Calculated properties

r2SCAN meta-GGA gives strontium yttrium aluminum sulfide (Sr2YAlS5) in Cmc2_1, No. 36 a shortest Al–S distance of 2.19 Å, a shortest Y–S distance of 2.63 Å and a shortest Sr–S distance of 2.98 Å.

r2SCAN meta-GGA predicts that intermetallic NbIrPd in Cmcm, No. 63 has a smallest palladium–palladium separation d_min of 2.71 Å and a shortest Nb–Ir distance of 2.72 Å.

r²SCAN+rVV10 predicts that rubidium yttrium indium selenide (RbY2InSe4) in P-6m2, No. 187 has a shortest Y–Se distance of 2.87 Å, a shortest In–Se distance of 3.27 Å and a shortest Rb–Se distance of 3.39 Å.

r2SCAN meta-GGA gives Y4GeSiC in Cmcm, No. 63 a shortest Y–C distance of 2.34 Å, a shortest Y–Ge distance of 2.95 Å and a shortest Y–Si distance of 2.95 Å.

r2SCAN meta-GGA predicts that barium platinum arsenide (BaPt4As6) in C2/c, No. 15 has a smallest arsenic–arsenic separation d_min of 2.43 Å, a shortest Pt–As distance of 2.46 Å and a shortest Ba–Pt distance of 2.97 Å.

r2SCAN meta-GGA predicts that Mg2ScPaN4 in P2/m has a shortest Pa–N distance of 2.22 Å, a shortest Sc–N distance of 2.23 Å and a shortest Mg–N distance of 2.29 Å.

r2SCAN meta-GGA gives potassium sodium hafnium fluoride (KNaHfF6) in P-31c, No. 163 a shortest Hf–F distance of 2.01 Å, a shortest Na–F distance of 2.29 Å and a shortest K–F distance of 2.68 Å.

r²SCAN+rVV10 gives C12H14N2OS in P-1, No. 2 a shortest H–N distance of 1.03 Å, a shortest C–H distance of 1.09 Å, a shortest C–O distance of 1.23 Å, a shortest C–N distance of 1.28 Å, a smallest carbon–carbon separation d_min of 1.39 Å and a shortest C–S distance of 1.76 Å.

r2SCAN meta-GGA predicts that barium chromium phosphide (BaCr2P2) in I4/mmm, No. 139 has a shortest Cr–P distance of 2.40 Å and a shortest Ba–P distance of 3.40 Å.

r2SCAN meta-GGA gives intermetallic BaPd2Sn in Pmmn, No. 59 a shortest Pd–Sn distance of 2.71 Å and a shortest Ba–Pd distance of 3.23 Å.

r2SCAN meta-GGA predicts that zirconium palladium germanide (ZrPdGe) in Pnma, No. 62 has a shortest Pd–Ge distance of 2.54 Å and a shortest Zr–Ge distance of 2.78 Å.

r2SCAN meta-GGA gives intermetallic Fe2Pd3Au3 in Pmmm, No. 47 a shortest Fe–Pd distance of 2.73 Å, a shortest Pd–Au distance of 2.76 Å and a smallest gold–gold separation d_min of 2.80 Å.

r²SCAN+U+rVV10 gives magnesium manganese iodide (Mg2MnI6) in P-31m, No. 162 a shortest Mg–I distance of 2.92 Å and a shortest Mn–I distance of 2.92 Å.

r2SCAN meta-GGA gives Y5ScS6 in C2/m a shortest Sc–S distance of 2.67 Å and a shortest Y–S distance of 2.74 Å.

r2SCAN meta-GGA predicts that FrBO2 in R-3c, No. 167 has a shortest B–O distance of 1.32 Å and a shortest Fr–O distance of 3.07 Å.

r2SCAN meta-GGA gives intermetallic Zr4CuGa in P4/mcc, No. 124 a smallest copper–copper separation d_min of 2.65 Å, a smallest gallium–gallium separation d_min of 2.65 Å and a shortest Zr–Cu distance of 2.84 Å.

r2SCAN meta-GGA predicts that intermetallic Ti6PdSn in Pm-3, No. 200 has a smallest titanium–titanium separation d_min of 2.48 Å, a shortest Ti–Pd distance of 2.85 Å and a shortest Ti–Sn distance of 2.89 Å.

r²SCAN+rVV10 gives Rb3BaCe2S6 in C2/m a shortest Ce–S distance of 2.81 Å, a shortest Ba–S distance of 3.10 Å and a shortest Rb–S distance of 3.22 Å.

r²SCAN+rVV10 predicts that barium rhodium arsenide (Ba6Rh2As) in C2/m, No. 12 has a shortest Ba–Rh distance of 2.91 Å and a shortest Ba–As distance of 3.33 Å.

r2SCAN meta-GGA predicts that triclinic NbRbO3 has a shortest Nb–O distance of 1.78 Å and a shortest Rb–O distance of 2.76 Å.

r2SCAN meta-GGA gives intermetallic TiAu2Zn6 in C2/m, No. 12 a shortest Au–Zn distance of 2.53 Å, a smallest zinc–zinc separation d_min of 2.55 Å and a shortest Ti–Zn distance of 2.82 Å.

r²SCAN+U+rVV10 gives Tl3MnBr6 in P-1 a shortest Mn–Br distance of 2.57 Å and a shortest Tl–Br distance of 2.74 Å.

r2SCAN meta-GGA predicts that La2Ir3ZnAs4 in P-4m2 has a shortest Ir–As distance of 2.46 Å, a shortest Zn–As distance of 2.58 Å and a shortest La–As distance of 3.27 Å.

r2SCAN meta-GGA predicts that protactinium americium oxide (Pa2AmO6) in P-3m1, No. 164 has a shortest Pa–O distance of 2.14 Å and a shortest Am–O distance of 2.45 Å.

r2SCAN meta-GGA predicts that intermetallic Mg6RhPt5 in Cmmm, No. 65 has a shortest Mg–Rh distance of 2.69 Å and a shortest Mg–Pt distance of 2.70 Å.

r2SCAN meta-GGA gives Sc2Cu2Al in P4/mbm a smallest copper–copper separation d_min of 2.50 Å, a shortest Sc–Cu distance of 2.65 Å and a shortest Cu–Al distance of 2.76 Å.

r2SCAN meta-GGA predicts that ytterbium osmium boride (Yb2OsB6) in Pbam, No. 55 has a smallest boron–boron separation d_min of 1.73 Å, a shortest Os–B distance of 2.32 Å and a shortest Yb–B distance of 2.55 Å.

r2SCAN meta-GGA gives LaCeCd2As2O2 in P4mm a shortest Ce–O distance of 2.38 Å, a shortest La–O distance of 2.42 Å and a shortest Cd–As distance of 2.75 Å.

r2SCAN meta-GGA predicts that barium indium germanide (Ba5In2Ge) in I4/mcm, No. 140 has a smallest indium–indium separation d_min of 2.79 Å, a shortest Ba–In distance of 3.60 Å and a shortest Ba–Ge distance of 3.68 Å.

r²SCAN+rVV10 predicts that TaKH2Cl8 in P-1, No. 2 has a shortest H–Cl distance of 1.31 Å, a shortest Ta–Cl distance of 2.35 Å and a shortest K–Cl distance of 3.11 Å.

r²SCAN+rVV10 predicts that Ca4Sb2S in I4/mmm, No. 139 has a shortest Ca–S distance of 2.56 Å and a shortest Ca–Sb distance of 3.09 Å.

r2SCAN meta-GGA predicts that intermetallic Mg8Ir2Pt in Immm, No. 71 has a shortest Mg–Ir distance of 2.71 Å, a shortest Mg–Pt distance of 2.71 Å and a smallest magnesium–magnesium separation d_min of 2.77 Å.